First-principles data

When Bi2 Hg1 Sn1 (R-3m) is calculated with r2SCAN+rVV10, the C<sub>11</sub> is 78.9 GPa, the C<sub>12</sub> is 37.1 GPa, the C<sub>13</sub> is 49.4 GPa, the C<sub>33</sub> is 63.0 GPa, the C<sub>44</sub> is 35.2 GPa and the C<sub>14</sub> is 18.9 GPa.
When BaPt(CN)<sub>4</sub>·4H<sub>2</sub>O (C2/c) is calculated with r2SCAN+rVV10, the C<sub>11</sub> is 53.1 GPa, the C<sub>12</sub> is 26.4 GPa, the C<sub>13</sub> is 21.2 GPa, the C<sub>22</sub> is 56.6 GPa, the C<sub>23</sub> is 18.6 GPa and the C<sub>33</sub> is 39.3 GPa.
We ran DFT (r2SCAN) on Pd7 Zn1 (I4/mmm) and found that its C<sub>11</sub> is 213 GPa, its C<sub>12</sub> is 165 GPa, its C<sub>13</sub> is 159 GPa, its C<sub>33</sub> is 217 GPa, its C<sub>44</sub> is 74.0 GPa and its C<sub>66</sub> is 74.4 GPa.
We ran r2SCAN+rVV10 on Ca1 I6 Pb2 (R-3m) and found that its C<sub>11</sub> is 28.8 GPa, its C<sub>12</sub> is 9.4 GPa, its C<sub>13</sub> is 8.6 GPa, its C<sub>33</sub> is 19.1 GPa, its C<sub>44</sub> is 5.9 GPa and its C<sub>14</sub> is -2.3 GPa.
We ran r2SCAN+rVV10 on S5 Sb1 Y5 (C2/m) and found that its C<sub>44</sub> is 30.8 GPa, its C<sub>55</sub> is 59.6 GPa, its C<sub>66</sub> is 30.5 GPa, its C<sub>15</sub> is -15.4 GPa, its C<sub>25</sub> is 0.6 GPa and its C<sub>35</sub> is 22.9 GPa.
When C4 Ca2 Fe1 Mg1 O12 (P-1) is calculated with r2SCAN+U, the C<sub>24</sub> is 24.9 GPa, the C<sub>25</sub> is -5.3 GPa, the C<sub>26</sub> is -9.1 GPa, the C<sub>34</sub> is 19.8 GPa, the C<sub>35</sub> is 24.0 GPa and the C<sub>36</sub> is -7.1 GPa.
We ran DFT (r2SCAN) on yttrium scandate (YScO<sub>3</sub>) (Imma) and found that its C<sub>11</sub> is 279 GPa, its C<sub>12</sub> is 80.6 GPa, its C<sub>13</sub> is 123 GPa, its C<sub>22</sub> is 242 GPa, its C<sub>23</sub> is 129 GPa and its C<sub>33</sub> is 362 GPa.
When Ag1 Ca3 Pd2 (Cmmm) is calculated with DFT (r2SCAN), the C<sub>44</sub> is 25.3 GPa, the C<sub>55</sub> is 25.2 GPa and the C<sub>66</sub> is 21.5 GPa.
We ran r2SCAN+U+rVV10 on C<sub>4</sub>H<sub>20</sub>MnN<sub>2</sub>O<sub>10</sub>S<sub>2</sub> (P-1) and found that its C<sub>11</sub> is 73.9 GPa, its C<sub>12</sub> is 26.0 GPa, its C<sub>13</sub> is 28.2 GPa, its C<sub>22</sub> is 47.9 GPa, its C<sub>23</sub> is 21.3 GPa and its C<sub>33</sub> is 48.9 GPa.
When C<sub>4</sub>H<sub>6</sub>Cl<sub>2</sub>CuN<sub>2</sub>O<sub>2</sub> (Pc) is calculated with r2SCAN+rVV10, the C<sub>11</sub> is 39.8 GPa, the C<sub>12</sub> is 11.6 GPa, the C<sub>13</sub> is 17.6 GPa, the C<sub>22</sub> is 22.6 GPa, the C<sub>23</sub> is 17.4 GPa and the C<sub>33</sub> is 42.6 GPa.
We ran DFT (r2SCAN) on P3 S4 Sc8 (C2/m) and found that its C<sub>44</sub> is 53.8 GPa, its C<sub>55</sub> is 53.0 GPa, its C<sub>66</sub> is 51.0 GPa, its C<sub>15</sub> is 0.7 GPa, its C<sub>25</sub> is 1.2 GPa and its C<sub>35</sub> is 0.8 GPa.
We ran DFT (r2SCAN) on Ga3 Ti4 W1 (I4/mmm) and found that its C<sub>11</sub> is 256 GPa, its C<sub>12</sub> is 47.6 GPa, its C<sub>13</sub> is 135 GPa, its C<sub>33</sub> is 175 GPa, its C<sub>44</sub> is 105 GPa and its C<sub>66</sub> is 15.3 GPa.
We ran r2SCAN+rVV10 on Cl5 K1 Sn2 (I4/mcm) and found that its C<sub>11</sub> is 36.2 GPa, its C<sub>12</sub> is 13.4 GPa, its C<sub>13</sub> is 10.4 GPa, its C<sub>33</sub> is 25.1 GPa, its C<sub>44</sub> is 10.1 GPa and its C<sub>66</sub> is 15.3 GPa.
We ran DFT (r2SCAN) on Zn2Ta2O7 (C2/c) (remark: elastically unstable) and found that its C<sub>11</sub> is 204 GPa, its C<sub>12</sub> is 77.2 GPa, its C<sub>13</sub> is 83.4 GPa, its C<sub>22</sub> is 81.3 GPa, its C<sub>23</sub> is 42.3 GPa and its C<sub>33</sub> is 125 GPa.
We ran DFT (r2SCAN) on SrTiO3 (P21/m) and found that its C<sub>11</sub> is 110 GPa, its C<sub>12</sub> is 69.3 GPa, its C<sub>13</sub> is 49.3 GPa, its C<sub>22</sub> is 177 GPa, its C<sub>23</sub> is 76.5 GPa and its C<sub>33</sub> is 80.5 GPa.
When In1 Ni1 Pt1 Sc1 (F-43m) is calculated with DFT (r2SCAN), the C<sub>11</sub> is 172 GPa, the C<sub>12</sub> is 131 GPa and the C<sub>44</sub> is 76.1 GPa.
We ran r2SCAN+rVV10 on C<sub>17</sub>H<sub>11</sub>NdO<sub>11</sub> (P-1) and found that its C<sub>45</sub> is -1.3 GPa, its C<sub>46</sub> is 0.6 GPa and its C<sub>56</sub> is -15.3 GPa.
When Co1 Ge4 Mn4 Ni3 (Pm) is calculated with DFT (r2SCAN), the C<sub>46</sub> is 2.4 GPa.
When Ge3 Ni1 P4 (I-42m) is calculated with DFT (r2SCAN), the C<sub>11</sub> is 149 GPa, the C<sub>12</sub> is 63.1 GPa, the C<sub>13</sub> is 64.3 GPa, the C<sub>33</sub> is 150 GPa, the C<sub>44</sub> is 74.8 GPa and the C<sub>66</sub> is 73.0 GPa.
We ran r2SCAN+rVV10 on BiAsSe (Pnma) and found that its C<sub>44</sub> is 21.9 GPa, its C<sub>55</sub> is 18.6 GPa and its C<sub>66</sub> is 40.4 GPa.
When LaAuGa (Imm2) is calculated with DFT (r2SCAN), the C<sub>11</sub> is 162 GPa, the C<sub>12</sub> is 44.5 GPa, the C<sub>13</sub> is 63.8 GPa, the C<sub>22</sub> is 108 GPa, the C<sub>23</sub> is 50.7 GPa and the C<sub>33</sub> is 131 GPa.
When Ca1 Hf2 N3 (P6<sub>3</sub>/mmc) is calculated with DFT (r2SCAN), the C<sub>11</sub> is 429 GPa, the C<sub>12</sub> is 106 GPa, the C<sub>13</sub> is 89.9 GPa, the C<sub>33</sub> is 420 GPa and the C<sub>44</sub> is 125 GPa.
When Ir2 La1 Rh1 (R-3m) is calculated with DFT (r2SCAN), the C<sub>11</sub> is 286 GPa, the C<sub>12</sub> is 166 GPa, the C<sub>13</sub> is 125 GPa, the C<sub>33</sub> is 298 GPa, the C<sub>44</sub> is 53.3 GPa and the C<sub>14</sub> is 16.1 GPa.
When 6H-perovskite Ba3ErRu2O9 is calculated with DFT (r2SCAN), the C<sub>11</sub> is 222 GPa, the C<sub>12</sub> is 81.4 GPa, the C<sub>13</sub> is 91.1 GPa, the C<sub>33</sub> is 239 GPa and the C<sub>44</sub> is 47.9 GPa.
When Ni1 S5 Y6 (C2/m) is calculated with DFT (r2SCAN), the C<sub>11</sub> is 151 GPa, the C<sub>12</sub> is 41.1 GPa, the C<sub>13</sub> is 55.6 GPa, the C<sub>22</sub> is 152 GPa, the C<sub>23</sub> is 55.2 GPa and the C<sub>33</sub> is 136 GPa.
We ran DFT (r2SCAN) on Mn2 Pd9 Sn1 (P4/mmm) and found that its C<sub>11</sub> is 205 GPa, its C<sub>12</sub> is 139 GPa, its C<sub>13</sub> is 145 GPa, its C<sub>33</sub> is 201 GPa, its C<sub>44</sub> is 81.6 GPa and its C<sub>66</sub> is 73.0 GPa.
When Mg2PdPt5 (Pbam) is calculated with DFT (r2SCAN), the C<sub>11</sub> is 307 GPa, the C<sub>12</sub> is 111 GPa, the C<sub>13</sub> is 161 GPa, the C<sub>22</sub> is 305 GPa, the C<sub>23</sub> is 162 GPa and the C<sub>33</sub> is 258 GPa.
We ran DFT (r2SCAN) on LiAc(CO3)2 (C2/c) and found that its C<sub>44</sub> is 43.2 GPa, its C<sub>55</sub> is 43.5 GPa, its C<sub>66</sub> is 47.4 GPa, its C<sub>15</sub> is 19.6 GPa, its C<sub>25</sub> is 7.5 GPa and its C<sub>35</sub> is 18.6 GPa.
We ran DFT (r2SCAN) on Y3Mg3PdAg2 (P-62m) and found that its C<sub>11</sub> is 86.0 GPa, its C<sub>12</sub> is 51.0 GPa, its C<sub>13</sub> is 59.8 GPa, its C<sub>33</sub> is 76.3 GPa and its C<sub>44</sub> is 27.1 GPa.
When Al4 Pd5 Zn1 (P4/mmm) is calculated with DFT (r2SCAN), the C<sub>11</sub> is 202 GPa, the C<sub>12</sub> is 154 GPa, the C<sub>13</sub> is 152 GPa, the C<sub>33</sub> is 197 GPa, the C<sub>44</sub> is 90.1 GPa and the C<sub>66</sub> is 89.5 GPa.
We ran DFT (r2SCAN) on Ge1 Mn8 (Fmmm) and found that its C<sub>11</sub> is 157 GPa, its C<sub>12</sub> is 78.6 GPa, its C<sub>13</sub> is 10.9 GPa, its C<sub>22</sub> is 87.5 GPa, its C<sub>23</sub> is 77.0 GPa and its C<sub>33</sub> is 151 GPa.
When La8PtZn2 (C2/m) is calculated with DFT (r2SCAN), the C<sub>44</sub> is 16.4 GPa, the C<sub>55</sub> is 8.3 GPa, the C<sub>66</sub> is 21.3 GPa, the C<sub>15</sub> is 2.4 GPa, the C<sub>25</sub> is -4.4 GPa and the C<sub>35</sub> is 0.0 GPa.